| Compound | Functional | Enthalpy of formation [eV atom⁻¹] |
|---|---|---|
| hilgardite-1A (Ca2B5O9Cl·H2O) | r²SCAN | -2.58 |